Calculated properties

TaPtCuZn in F-43m by AM05 → DOS near E<sub>F</sub> (about ±0.2 eV) 0.324 states/eV per atom, ⟨v<sub>F</sub>⟩ 2.894 10⁵ m/s
FeW3 in Fm-3m, (110) surface, 8.7 Å film by DFT-PBEsol → DOS near E<sub>F</sub> (about ±0.2 eV) 1.023 states/eV per atom, spin polarization around the Fermi energy 0.42 %, maximum site-projected spin moment 2.095 Bohr magnetons
AuBi, (10-10)-oriented film, ~12 Å thick by BEEF-vdW → DOS near E<sub>F</sub> (about ±0.2 eV) 0.400 states/eV per atom
Co2PtNi4 in Imm2, (100) surface, 3.8 Å film by BEEF-vdW → DOS near E<sub>F</sub> (about ±0.2 eV) 1.375 states/eV per atom, spin polarization around the Fermi energy -74.82 %, maximum site-projected spin moment 1.944 Bohr magnetons
cubic SmH<sub>2</sub> by PBEsol+SOC → DOS near E<sub>F</sub> (about ±0.2 eV) 2.577 states/eV per atom, maximum site-projected spin moment 5.381 Bohr magnetons, magnitude of the largest atomic orbital magnetic moment 1.745 Bohr magnetons
Mg<sub>6</sub>AuBi<sub>2</sub> in P-62m, (10-10) facet, 6.6 Å thick by DFT-HSE06 (remark: doubtful) → DOS near E<sub>F</sub> (about ±0.2 eV) 0.168 states/eV per atom
ZrNiAuAl in P-3m1, (10-10) facet, 7.4 Å thick by WC → DOS near E<sub>F</sub> (about ±0.2 eV) 0.713 states/eV per atom
SrIr<sub>2</sub>Si<sub>2</sub>, (100)-oriented film, ~8 Å thick, indexed on the ordered crystal's axes, outermost Ir replaced by Co by DFT-HSE06 → DOS near E<sub>F</sub> (about ±0.2 eV) 0.493 states/eV per atom
LaScAgGa in F-43m, (110) facet, 12.6 Å thick by HISS → DOS near E<sub>F</sub> (about ±0.2 eV) 0.528 states/eV per atom
Ti<sub>3</sub>Mo<sub>2</sub> in R-3m, (0001) facet, 4.6 Å thick by HSE12s → DOS near E<sub>F</sub> (about ±0.2 eV) 1.224 states/eV per atom
La<sub>3</sub>Ga<sub>2</sub>Ge<sub>4</sub> in C2/m, (110) facet, 12.0 Å thick by DFT-PBEsol → DOS near E<sub>F</sub> (about ±0.2 eV) 0.377 states/eV per atom
La<sub>2</sub>GaTe in Cmcm, (001) facet, 13.1 Å thick by r2SCAN+SOC → DOS near E<sub>F</sub> (about ±0.2 eV) 0.765 states/eV per atom
Mg<sub>4</sub>NiCu in P4/mcc, (101) facet, 4.0 Å thick by TM (remark: doubtful) → DOS near E<sub>F</sub> (about ±0.2 eV) 0.540 states/eV per atom
TaSn in P213, (001) surface, 10.8 Å film by DFT-HSE06 → DOS near E<sub>F</sub> (about ±0.2 eV) 0.346 states/eV per atom
CaPdAuGa<sub>2</sub>, (100)-oriented film, ~8 Å thick, indexed on the ordered crystal's axes, outermost Au replaced by Cu by HSEsol → DOS near E<sub>F</sub> (about ±0.2 eV) 0.454 states/eV per atom
PdF<sub>3</sub> in P321, (10-10) facet, 15.6 Å thick by SOGGA → DOS near E<sub>F</sub> (about ±0.2 eV) 0.605 states/eV per atom